Simulation summary

Within DFT-r2SCAN, Ag2CuPd8 (C2/m, monoclinic) is found to have a principal component of the electric field gradient at the copper site of 0.65 ×10²¹ V/m², a η of the EFG at Cu of 0.63, a magnitude of the Cu quadrupole coupling constant of 3.48 MHz, a max. NQR freq. (Cu) of 1.86 MHz, a principal component of the electric field gradient at the silver site of -1.01 ×10²¹ V/m² and a η of the EFG at Ag of 0.05.